We ran r2SCAN+rVV10 on the polar orthorhombic hafnia-type HfO2 (210)–CuPd (110) interface and found that its spacing is 1.77 Å.
When the β-silicon nitride-type Si3N4 (10−10)–Li (110) interface is calculated with r2SCAN+rVV10 with HSE06 band edges, the electron barrier is 3.43 eV.